Computed values

magnesium at the Σ5 [001](310) symmetrical tilt grain boundary in fcc copper, replacing Cu, 1.24 solute atoms per nm²; r2SCAN meta-GGA; smallest distance between an magnesium atom and any copper atom: 2.68 Å; Bader charge on the magnesium solute: 1.60 e; grain boundary expansion relative to the clean boundary, measured along the boundary normal: 0.05 Å